When NiPt₃Al (space group Cm) is calculated with r2SCAN+rVV10, the volume is 13.9 Å³/atom.

When La₂AgSi (space group Fm-3m) is calculated with optB88-vdW, the formation energy is -0.47 eV/atom.

When ClBr (space group P2₁/c) is calculated with HSE06+D3, the calculated smallest direct gap is 3.190 eV.

When LaHf₂Ga₂ (space group I4/mmm) is calculated with PET-OMat-S (machine-learned potential), the lowest optical phonon at the zone centre (negative if imaginary) is 64.25 cm⁻¹.

When Mg₃Cd₃Zn₂O₈ (space group P4mm) is calculated with r²SCAN, the hole mass (harmonic mean over directions) is 0.716 m_e.

We ran PBEsol+DMFT on LuTi2Al3Ga (space group Fmm2) and found that its largest lasting moment of a d shell in the paramagnet is 0.319 μB, its largest instantaneous moment of a d shell is 1.676 μB and its mass enhancement of the quasiparticles is 1.211.

When Ca5Mg (space group P4/mmm) is calculated with HSE06, the density of states within about 0.2 eV of the Fermi level is 0.924 states/eV per atom.

When Sc₂O₂S (space group P-3m1) (uniaxially strained by -1.5% along [0001]) is calculated with GGA-PBEsol, the lowest optical phonon at the zone centre (negative if imaginary) is 197.2 cm⁻¹, the mean lattice thermal conductivity at 300 K is 16.63 W/(m K), the lattice thermal conductivity across the c axis at 300 K is 18.20 W/(m K), the lattice thermal conductivity along the c axis at 300 K is 13.51 W/(m K) and the mean lattice thermal conductivity at 300 K with a single isotope of each element is 16.78 W/(m K).

We ran r²SCAN on BaZn₃In (space group I4mm) and found that its density of states within about 0.2 eV of the Fermi level is 0.552 states/eV per atom.

We ran GGA-PBEsol on InGa₄Al₃Sb₈ (space group R3m) and found that its bulk modulus is 51 GPa.

We ran BEEF-vdW on HfMoSe₂Te₂ (space group P-6m2) and found that its density of states within about 0.2 eV of the Fermi level is 0.415 states/eV per atom.

We ran LAK on MoPt₃ (space group Pm-3m) and found that its net magnetic moment is 0.55 μB/atom.